DFT results

formula & system & theory & remark & result \\
\hline
bare α-quartz SiO2(0001), closed by siloxane bridges & one impact of a neutral 50 eV Ar atom, incident along the normal, aimed at a point 0.1 Å from the highest Si atom, on a line that passes 1.57 Å from O at the top and 1.51 Å from O 0.1 Å below the top, slab at 0 K & r2SCAN+rVV10 on r2SCAN geometries & not checked against measurements; one trajectory, not a mean & residual energy change ΔE (relaxed slab and departed species at rest minus unperturbed slab and free projectile) 4.02 eV \\
Si(100)-(2×1) with F-saturated dimers (1 F on each dimer Si) & one impact of a neutral 5 eV F atom, 0° incidence, line of flight 1.31 Å from Si located 2.5 Å under the top and 0.63 Å from Si located 3.9 Å under the top, surface temperature 0 K & PBEsol on r2SCAN geometries & not checked against measurements; one trajectory, not a mean & permanent energy change from the F impact (relaxed slab with the F and any ejected species at rest, vs. untouched slab and free projectile) -2.80 eV \\
p(2×1)-O/Mo(110) with O at 0.5 ML in 3-fold hollow sites & one impact of a neutral 50 eV Ar atom, incident at 75° from the normal, on a line that passes 1.77 Å from O 1.1 Å above the top and 0.94 Å from O 1.1 Å above the top, slab at 0 K & r2SCAN & not checked against measurements; one trajectory, not a mean & residual energy change ΔE (relaxed slab and departed species at rest minus unperturbed slab and free projectile) 0.43 eV \\